Q: What does r2SCAN+rVV10 give for LuSeI (#59)?
A: The V/N is 33.3 A^3/atom.

Q: What does DFT-HSE06 give for the (100) face of BaGaAlSe4 (#125) (terminated by 2 Se over BaGaAl, from the bulk band edges)?
A: The ionisation energy is 6.53 eV.

Task: estimate the DFT-r2SCAN result for the (21-30) face of BaSn3O4 (#190) (terminated by Sn over Sn, 2 O (out of Sn2O2), BaO (out of BaSnO), BaO, Sn, Sn, SnO2 (out of Sn2O2) and 2 O, from the bulk band edges).
Answer: ionisation energy 4.86 eV

Task: estimate the r2SCAN+rVV10 result for the (011) surface of BaYAgSe3 (Cmcm) (ending in Ag over Se, from the bulk band edges).
Answer: ionisation energy 5.39 eV

Task: estimate the r2SCAN with HSE06 band edges result for C on Bi's site in HoPdBi (F-43m) (in the growth that favours it most).
Answer: ΔEf(q = 0) with the Fermi energy at the VBM 4.42 eV and ΔEf(q = -1) with the Fermi energy at the VBM 4.43 eV

Task: estimate the DFT-r2SCAN result for the (110) surface of UMn2 (Fd-3m) (ending in UMn over Mn).
Answer: work function Φ 3.23 eV

Task: estimate the DFT-HSE06 result for a defect pair of an indium monovacancy and hydrogen at an interstitial site (V_{In}–H_{i}) in InGaZnO4 (#10) (long-range-ordered alloy) (remark: shallow levels aren't counted).
Answer: lowest stable charge state q_min -2 e

Q: What does DFT-HSE06 give for the (111) face of ordered Sn0.5Si0.5F3 (#225) (terminated by half a plane of Sn over 3 F, from the bulk band edges)?
A: The electron affinity χ is 1.90 eV.

Task: estimate the DFT-HSE06 result for the (10-1) face of CrSb(PO4)2 (#11) (terminated by O over 2 O, from the bulk band edges).
Answer: electron affinity χ 3.99 eV

Q: What does r2SCAN+rVV10 with HSE06 band edges give for a magnesium substitutional on gallium (MgGa) in ordered AgGa0.5Al0.5Te2 (#82) (in the growth limit that most favours this defect)?
A: The E_form (EF at midgap) is 0.07 eV.

Q: What does DFT-r2SCAN give for the (111) face of ZrRu3C (#221) (terminated by C over ZrRu3 and, on the other side, terminated by ZrRu3 over C)?
A: The average surface energy is 2.71 J m-2 and the half the trace of the mean surface stress tensor (tensile positive) is 1.8 N/m.

Task: estimate the DFT-r2SCAN result for Al/Ga site exchange in Co3GaAl2 (#123) (charge: 0).
Answer: swap energy ΔE_swap for two nearby atoms 0.01 eV

Q: What does DFT-r2SCAN give for the (11-20) face of La6IrO12 (#148) (terminated by La over O, from the bulk band edges)?
A: The ionisation energy is 3.67 eV.

Task: estimate the DFT-HSE06 result for the (33-1) face of Mg3TeSe2 (#9) (terminated by Mg over Mg2TeSe2, from the bulk band edges).
Answer: ionisation energy 6.46 eV

Task: estimate the DFT-r2SCAN result for the (10-10) face of BiPtTeO6 (#163) (terminated by Te (out of PtTe) over half a plane of O, half a plane of O, Pt (out of PtTe) and Bi2O4).
Answer: work function Φ 5.04 eV

Q: What does r2SCAN with HSE06 band edges give for N on Se's site in Cu2CdSnSe2S2 (Fmm2)?
A: The acceptor ionization energy (0/-) is 0.08 eV and the (0/-) acceptor level below the conduction band is 0.78 eV.